Simulation summary

DFT-r2SCAN gives ScMn2P2 [No. 139] an energy of antiparallel relative to parallel spins with identical cell and atomic positions of 110.9 meV per magnetic atom, a Δ(E_AFM − EFM) per +1% volumetric strain of -4.87 meV per magnetic atom, a relative volume difference between parallel and antiparallel spin alignments (parallel minus antiparallel) of -1.59 % and a moment magnitude with parallel spin alignment relative to that with antiparallel alignment of 0.94.

r²SCAN+U predicts that NiReF6 [No. 148] has an energy of antiparallel relative to parallel spins with identical cell and atomic positions of -40.6 meV per magnetic atom, a Δ(E_AFM − EFM) per +1% volumetric strain of 1.68 meV per magnetic atom, a relative volume difference between parallel and antiparallel spin alignments (parallel minus antiparallel) of 1.60 %, a moment magnitude with parallel spin alignment relative to that with antiparallel alignment of 1.02, an absolute change in the FM–AFM energy difference for a 1% volume increase of 1.68 meV per magnetic atom and an absolute volumetric strain at which the two magnetic states would have equal energy of 22.9 %.